{"formula": "Ag3LiS2", "sg": "Ibam", "xc": "vdW-DF", "volume [Å3/atom]": 23.7}